Simulation summary

NH3/SiO2 (single molecule on a pristine free-standing hexagonal bilayer) (in its physisorption well) was studied in HSE06-D3(BJ) on r2SCAN+rVV10 geometries, where its calculated zone-center energy gap in a periodic sheet of 84 atoms equals 5.55 eV.